Relaxed structures from a DFT study of Mn on In's site at the P core of the 90° Shockley partial in InP (F-43m)

They can include metastable forms and reference structures, such as a clean host or a free molecule. Learned potentials proposed many of the starting structures, and made any amorphous part.

The defect in the dipole's cell (In287MnP288, net moment 6 μB), relaxed in r2SCAN:
576
Lattice="20.4103 -20.5032 0.021 22.9027 20.5032 -0.0398 0 0 16.707" pbc="T T T"
P 11.417 -10.672 0.022
P 21.139 -7.261 0.002
In 8.952 -6.375 0.015
P 30.775 -3.874 -0.001
P 37.69 -3.929 -0.006
P 8.855 -3.816 0.015
P 23.697 -3.837 -0.005
In 3.966 -2.981 0.004
In 18.932 -2.99 -0.003
P 19.354 -0.453 -0.008
In 8.181 0.426 0.044
P 36.878 2.934 -0.008
P 22.07 2.99 -0.012
In 17.375 3.906 -0.008
In 24.49 3.864 -0.014
P 17.436 6.446 0.002
P 24.598 6.42 -0.007
P 31.882 6.356 0.038
In 34.306 7.246 -0.007
In 19.829 7.285 -0.006
In 27.02 7.263 -0.001
P 19.839 9.835 0.001
P 27.053 9.826 -0.007
In 15.034 10.636 0.031
In 22.234 10.694 -0.011
In 29.472 10.68 0.007
P 29.441 13.245 -0.016
P 22.183 13.252 -0.017
In 17.383 14.026 -0.008
In 24.586 14.104 -0.023
In 19.634 17.492 -0.034
P 3.551 -0.439 0.055
In 31.865 3.775 0.111
P 15.002 13.181 0.083
In 14.552 0.606 0.185
In 33.176 -3.101 0.276
P 33.932 -0.624 0.9
In 12.032 0.609 1.486
P 36.006 -0.632 1.739
P 12.75 -3.724 1.934
In 12.672 -6.308 2.032
P 30.049 -0.503 2.003
In 25.39 0.442 1.988
In 40.852 0.447 2.036
P 11.423 3.051 2.016
In 6.755 3.907 2.033
In 9.065 7.297 2.029
In 23.225 17.511 2.047
P 22.853 20.059 2.042
P 17.627 -17.507 2.088
In 20.037 -16.646 2.092
P 19.915 -14.093 2.092
P 27.085 -14.055 2.068
In 15.029 -13.27 2.098
In 22.321 -13.236 2.089
P 15.036 -10.689 2.094
P 22.288 -10.681 2.087
P 29.449 -10.67 2.074
In 31.861 -9.888 2.083
In 10.214 -9.771 2.115
In 17.464 -9.826 2.095
In 24.69 -9.817 2.085
P 31.839 -7.354 2.089
P 17.518 -7.258 2.099
P 24.723 -7.264 2.086
P 10.231 -7.183 2.102
In 19.948 -6.407 2.092
In 27.129 -6.425 2.075
P 27.226 -3.864 2.075
P 5.223 -3.819 2.104
P 20.099 -3.845 2.097
In 29.627 -3.051 2.083
In 36.508 -3.148 2.098
In 22.528 -2.971 2.079
In 7.645 -2.924 2.139
In 15.275 -2.939 2.06
P 15.879 -0.442 2.118
P 22.943 -0.428 2.057
In 4.782 0.438 2.128
In 18.265 0.436 2.1
P 4.395 2.981 2.071
P 18.501 2.988 2.081
P 25.707 2.991 2.062
In 35.541 3.715 2.079
In 28.165 3.818 2.071
In 20.899 3.857 2.081
In 13.785 3.96 2.051
P 35.507 6.314 2.068
P 21.002 6.413 2.084
P 28.242 6.389 2.081
P 13.837 6.487 2.079
In 30.675 7.234 2.131
In 16.244 7.272 2.092
In 23.404 7.281 2.083
P 16.244 9.813 2.113
P 23.436 9.84 2.081
P 30.705 9.817 2.095
In 18.633 10.666 2.091
In 25.846 10.696 2.08
P 18.585 13.218 2.091
P 25.812 13.259 2.07
In 20.969 14.086 2.074
In 28.227 14.122 2.075
P 20.839 16.644 2.055
In 34.22 -6.544 2.22
P 33.032 2.88 2.249
P 7.24 -0.382 2.252
P 34.161 -4.003 2.405
In 32.351 0.407 2.648
P 12.321 -0.426 3.875
In 28.831 0.42 4.037
In 37.082 0.422 3.988
In 11.635 -2.898 4.092
P 26.442 -0.44 4.129
P 39.568 -0.437 4.054
P 14.922 2.985 4.122
P 36.85 2.968 4.148
P 7.882 3.109 4.143
In 39.288 3.837 4.129
In 10.268 3.96 4.117
P 10.256 6.493 4.121
P 24.44 16.649 4.14
In 19.635 17.525 4.132
P 21.231 -17.517 4.18
In 23.628 -16.652 4.181
P 16.277 -14.106 4.179
P 23.508 -14.101 4.179
In 18.698 -13.247 4.178
In 25.902 -13.241 4.173
P 11.42 -10.684 4.195
P 18.678 -10.687 4.178
P 25.856 -10.693 4.175
In 28.256 -9.864 4.17
In 13.834 -9.773 4.173
In 21.094 -9.83 4.176
P 21.142 -7.271 4.175
P 28.246 -7.325 4.175
P 13.862 -7.186 4.153
In 30.662 -6.594 4.188
In 16.313 -6.369 4.183
In 23.551 -6.404 4.172
In 9.029 -6.25 4.193
P 30.636 -4.069 4.167
P 37.702 -3.903 4.202
P 16.43 -3.802 4.19
P 23.687 -3.847 4.167
P 9.063 -3.64 4.197
In 3.94 -2.993 4.183
In 18.901 -2.969 4.178
In 26.097 -2.991 4.163
P 3.549 -0.448 4.175
P 19.347 -0.433 4.226
In 1.139 0.437 4.151
In 14.718 0.421 4.202
In 21.786 0.438 4.172
P 29.356 2.943 4.183
P 22.083 2.989 4.164
In 17.314 3.842 4.163
In 24.504 3.855 4.154
P 31.878 6.347 4.243
P 17.406 6.397 4.18
P 24.614 6.419 4.164
In 34.309 7.23 4.163
In 12.654 7.303 4.169
In 19.803 7.255 4.172
In 27.034 7.277 4.166
P 12.64 9.836 4.173
P 19.827 9.809 4.175
P 27.078 9.848 4.164
In 15.049 10.62 4.21
In 22.222 10.679 4.17
In 29.5 10.727 4.174
P 22.175 13.237 4.162
P 29.508 13.31 4.158
In 17.391 14.043 4.187
In 24.576 14.093 4.156
In 31.849 3.765 4.333
P 15.025 13.157 4.264
In 8.352 0.598 4.372
In 32.924 -3.134 4.488
P 32.251 -0.639 5.128
In 10.867 0.604 5.672
P 30.172 -0.638 5.95
P 36.123 -0.504 6.135
In 40.82 0.433 6.146
In 25.357 0.456 6.247
P 11.431 3.051 6.18
In 20.891 3.844 6.249
In 28.13 3.849 6.246
In 13.821 3.879 6.222
P 13.832 6.427 6.243
In 9.068 7.293 6.224
P 25.804 13.243 6.242
In 20.969 14.094 6.248
In 28.217 14.101 6.24
P 20.835 16.654 6.223
In 23.222 17.522 6.225
P 22.855 20.073 6.192
P 17.602 -17.517 6.261
In 20.02 -16.659 6.266
P 19.904 -14.102 6.27
P 27.085 -14.059 6.274
In 15.071 -13.226 6.268
In 22.312 -13.246 6.269
P 15.053 -10.658 6.257
P 22.279 -10.689 6.268
P 29.45 -10.67 6.264
In 31.857 -9.866 6.291
In 10.216 -9.775 6.281
In 17.48 -9.815 6.264
In 24.681 -9.826 6.263
P 17.53 -7.254 6.257
P 24.71 -7.274 6.264
P 31.839 -7.33 6.303
P 10.231 -7.185 6.278
In 27.118 -6.453 6.276
In 19.958 -6.405 6.262
In 12.671 -6.309 6.264
P 27.191 -3.897 6.263
P 5.205 -3.846 6.261
P 20.105 -3.847 6.256
P 12.74 -3.72 6.27
In 29.59 -3.138 6.252
In 36.501 -3.055 6.275
In 22.533 -2.979 6.259
In 7.618 -2.936 6.263
In 15.248 -2.919 6.301
P 7.018 -0.439 6.315
P 22.944 -0.437 6.26
In 4.639 0.437 6.289
In 18.123 0.437 6.306
P 4.387 2.989 6.255
P 18.481 2.981 6.255
P 25.687 3.002 6.253
In 35.636 3.838 6.278
In 6.758 3.9 6.259
P 20.998 6.404 6.258
P 28.231 6.411 6.262
P 35.556 6.401 6.254
In 16.229 7.256 6.27
In 23.403 7.268 6.251
In 30.663 7.26 6.307
P 16.241 9.8 6.297
P 23.433 9.828 6.255
P 30.7 9.836 6.27
In 18.632 10.652 6.265
In 25.844 10.681 6.252
P 18.592 13.202 6.266
In 34.232 -6.535 6.372
P 15.655 -0.379 6.417
P 33.218 2.935 6.432
P 34.187 -3.988 6.487
In 33.84 0.455 6.827
P 10.573 -0.443 8.05
In 29.133 0.424 8.198
In 37.359 0.4 8.169
In 25.898 -13.192 8.35
P 13.894 -7.232 8.329
P 16.482 -3.843 8.347
P 23.698 -3.837 8.349
In 11.275 -2.919 8.264
P 19.353 -0.452 8.346
P 39.749 -0.454 8.279
P 26.641 -0.435 8.26
In 21.764 0.441 8.331
P 36.878 2.934 8.346
P 7.934 2.99 8.325
P 22.069 2.99 8.342
P 29.39 2.97 8.312
P 14.99 3.114 8.338
In 10.291 3.914 8.28
In 17.375 3.906 8.347
In 24.489 3.864 8.34
In 39.291 3.851 8.324
P 24.598 6.42 8.347
P 10.253 6.453 8.306
In 34.306 7.246 8.346
In 12.652 7.27 8.331
In 19.829 7.285 8.348
P 12.642 9.804 8.347
P 27.053 9.826 8.347
In 22.234 10.694 8.343
P 29.441 13.245 8.338
P 22.183 13.252 8.338
In 24.587 14.104 8.331
P 24.458 16.662 8.313
In 19.636 17.492 8.32
P 21.223 -17.52 8.356
In 23.618 -16.651 8.361
P 16.28 -14.092 8.361
P 23.514 -14.095 8.357
In 18.701 -13.237 8.361
P 11.417 -10.672 8.375
P 18.676 -10.676 8.358
P 25.877 -10.648 8.352
In 13.842 -9.805 8.353
In 21.093 -9.821 8.357
In 28.284 -9.805 8.357
P 21.14 -7.261 8.356
P 28.308 -7.256 8.364
In 30.727 -6.452 8.417
In 8.952 -6.375 8.369
In 16.335 -6.4 8.351
In 23.556 -6.4 8.358
P 30.775 -3.874 8.375
P 37.694 -3.93 8.351
P 8.855 -3.816 8.368
In 3.965 -2.981 8.357
In 18.931 -2.99 8.352
In 26.113 -2.969 8.353
P 3.549 -0.44 8.41
In 1.116 0.431 8.35
In 8.182 0.425 8.395
P 17.436 6.446 8.358
P 31.882 6.356 8.392
In 27.019 7.263 8.353
P 19.839 9.835 8.357
In 15.036 10.635 8.384
In 29.472 10.68 8.36
P 15.001 13.179 8.448
In 17.383 14.024 8.35
In 14.552 0.606 8.54
In 31.866 3.774 8.468
In 33.176 -3.102 8.65
P 33.932 -0.622 9.258
In 12.032 0.61 9.839
P 36.007 -0.634 10.094
P 12.749 -3.724 10.288
In 25.39 0.441 10.345
P 17.627 -17.507 10.441
In 20.037 -16.646 10.446
P 19.915 -14.093 10.445
P 27.087 -14.054 10.423
In 22.321 -13.236 10.445
P 15.036 -10.689 10.447
P 22.287 -10.682 10.441
P 29.452 -10.664 10.439
In 17.464 -9.826 10.448
In 24.689 -9.815 10.446
In 31.855 -9.832 10.442
P 24.729 -7.263 10.44
In 19.948 -6.407 10.446
In 12.672 -6.307 10.386
P 27.235 -3.873 10.431
P 20.099 -3.845 10.45
In 22.529 -2.973 10.435
In 15.275 -2.939 10.414
P 30.054 -0.515 10.361
P 22.943 -0.429 10.41
In 40.852 0.447 10.391
P 4.396 2.981 10.424
P 11.423 3.05 10.37
P 18.501 2.988 10.435
P 25.707 2.991 10.415
In 35.54 3.715 10.433
In 28.165 3.819 10.427
In 6.756 3.908 10.386
In 20.899 3.858 10.435
In 13.784 3.96 10.406
P 35.507 6.314 10.422
P 21.002 6.413 10.438
P 28.242 6.389 10.435
P 13.837 6.487 10.439
In 9.065 7.309 10.386
In 16.242 7.275 10.447
In 23.404 7.281 10.437
P 23.435 9.84 10.435
P 30.705 9.817 10.449
In 18.63 10.666 10.446
In 25.846 10.696 10.434
P 18.584 13.218 10.448
P 25.812 13.259 10.424
In 20.967 14.086 10.429
In 28.227 14.122 10.429
P 20.84 16.644 10.41
In 23.225 17.511 10.401
P 22.853 20.059 10.396
In 15.029 -13.27 10.451
In 10.214 -9.771 10.469
P 17.517 -7.258 10.453
P 31.79 -7.318 10.528
P 10.231 -7.183 10.455
In 27.147 -6.441 10.481
P 5.223 -3.819 10.458
In 36.505 -3.152 10.455
In 29.647 -3.073 10.496
In 7.645 -2.924 10.492
P 15.878 -0.443 10.473
In 4.782 0.438 10.482
In 18.264 0.436 10.455
In 30.675 7.234 10.485
P 16.241 9.816 10.47
In 34.174 -6.558 10.578
P 7.241 -0.382 10.605
P 33.033 2.877 10.604
P 34.166 -4.012 10.765
In 32.35 0.404 11.011
P 12.319 -0.427 12.23
In 37.08 0.421 12.341
In 11.634 -2.899 12.446
P 39.567 -0.437 12.408
In 28.834 0.416 12.389
P 21.233 -17.516 12.534
In 23.629 -16.649 12.535
P 16.276 -14.106 12.533
P 23.512 -14.099 12.532
In 18.697 -13.247 12.532
In 25.907 -13.232 12.526
P 11.42 -10.684 12.548
P 18.677 -10.687 12.531
P 25.865 -10.687 12.528
In 13.834 -9.773 12.526
In 21.092 -9.831 12.53
In 28.255 -9.805 12.522
P 21.14 -7.272 12.528
P 28.347 -7.287 12.53
P 13.861 -7.187 12.506
Mn 30.661 -6.602 12.542
In 16.313 -6.369 12.536
In 23.552 -6.41 12.526
In 9.029 -6.25 12.546
P 30.64 -4.191 12.517
P 23.689 -3.85 12.52
P 16.43 -3.803 12.544
P 9.063 -3.641 12.55
In 3.94 -2.993 12.536
In 18.902 -2.97 12.531
In 26.103 -2.999 12.514
P 3.55 -0.448 12.528
P 26.445 -0.445 12.482
In 1.14 0.437 12.505
In 21.787 0.437 12.525
P 29.356 2.941 12.537
P 14.922 2.985 12.476
P 22.083 2.988 12.517
P 36.85 2.968 12.502
P 7.883 3.109 12.496
In 17.313 3.844 12.517
In 39.288 3.836 12.483
In 24.504 3.855 12.507
In 10.268 3.964 12.47
P 17.406 6.398 12.534
P 24.614 6.419 12.517
P 10.257 6.495 12.474
In 34.308 7.23 12.517
In 12.65 7.32 12.523
In 19.802 7.256 12.526
In 27.034 7.277 12.519
P 12.629 9.848 12.527
P 19.826 9.81 12.53
P 27.078 9.848 12.517
In 22.22 10.679 12.523
In 29.5 10.726 12.528
P 22.175 13.237 12.516
P 29.508 13.31 12.511
In 17.377 14.042 12.54
In 24.575 14.093 12.51
P 24.44 16.649 12.494
In 19.635 17.525 12.486
P 37.705 -3.904 12.556
P 19.348 -0.434 12.579
In 14.717 0.421 12.557
P 31.878 6.347 12.596
In 15.036 10.629 12.564
P 15.015 13.163 12.618
In 8.351 0.599 12.724
In 31.849 3.765 12.686
In 32.881 -3.167 12.835
P 32.246 -0.652 13.483
In 10.869 0.605 14.03
P 30.169 -0.651 14.299
In 29.6 -3.168 14.549
P 36.12 -0.504 14.488
In 40.819 0.433 14.499
P 11.431 3.052 14.533
P 22.855 20.074 14.545
P 17.602 -17.518 14.614
In 20.02 -16.659 14.619
P 19.903 -14.103 14.623
P 27.088 -14.057 14.626
In 15.071 -13.226 14.622
In 22.312 -13.247 14.621
P 15.053 -10.658 14.61
P 22.278 -10.691 14.621
P 29.454 -10.662 14.606
In 10.216 -9.775 14.635
In 17.48 -9.816 14.617
In 24.679 -9.824 14.609
In 31.848 -9.804 14.635
P 17.529 -7.255 14.611
P 24.713 -7.274 14.618
P 31.797 -7.285 14.569
P 10.231 -7.186 14.632
In 27.133 -6.47 14.579
In 19.957 -6.406 14.615
In 12.671 -6.309 14.618
P 27.193 -3.908 14.614
P 5.205 -3.846 14.615
P 20.105 -3.848 14.609
P 12.74 -3.721 14.624
In 36.492 -3.057 14.623
In 22.534 -2.981 14.609
In 7.618 -2.937 14.617
P 22.945 -0.438 14.613
In 4.641 0.439 14.642
In 25.359 0.455 14.597
P 4.388 2.99 14.608
P 18.481 2.98 14.608
P 25.688 3.002 14.606
In 20.891 3.844 14.602
In 28.13 3.849 14.598
In 35.635 3.838 14.632
In 6.759 3.902 14.612
In 13.821 3.881 14.574
P 13.831 6.429 14.591
P 20.998 6.404 14.611
P 28.231 6.411 14.616
P 35.556 6.401 14.607
In 9.068 7.307 14.573
In 16.227 7.26 14.623
In 23.403 7.268 14.604
P 16.236 9.803 14.648
P 23.433 9.828 14.608
P 30.7 9.836 14.623
In 18.628 10.653 14.618
In 25.844 10.681 14.605
P 18.591 13.203 14.616
P 25.804 13.243 14.596
In 20.967 14.094 14.6
In 28.218 14.101 14.593
P 20.835 16.654 14.578
In 23.222 17.522 14.579
In 34.188 -6.548 14.722
In 15.248 -2.92 14.655
P 7.021 -0.439 14.669
In 18.124 0.437 14.659
In 30.662 7.261 14.66
P 34.184 -3.994 14.83
P 15.656 -0.38 14.771
P 33.218 2.935 14.784
In 33.834 0.452 15.172
P 10.571 -0.444 16.406
In 29.135 0.422 16.534
In 37.358 0.4 16.519
In 11.275 -2.92 16.618
P 39.748 -0.454 16.632
P 26.641 -0.434 16.612
In 10.29 3.915 16.633
P 21.223 -17.52 16.709
In 23.618 -16.651 16.714
P 16.28 -14.092 16.715
P 23.514 -14.095 16.71
In 18.701 -13.237 16.714
In 25.897 -13.193 16.699
P 18.675 -10.676 16.711
P 25.877 -10.648 16.701
In 13.842 -9.805 16.706
In 21.092 -9.821 16.708
In 28.284 -9.805 16.69
P 28.307 -7.257 16.7
P 13.894 -7.232 16.683
In 30.725 -6.452 16.69
In 16.336 -6.4 16.704
In 23.555 -6.4 16.703
P 16.482 -3.843 16.701
In 26.111 -2.968 16.688
In 1.117 0.431 16.703
In 21.765 0.441 16.683
P 7.934 2.991 16.678
P 29.391 2.97 16.664
P 14.99 3.115 16.689
In 39.291 3.851 16.677
P 10.253 6.454 16.654
In 12.652 7.273 16.676
P 12.64 9.808 16.68
P 24.458 16.662 16.667
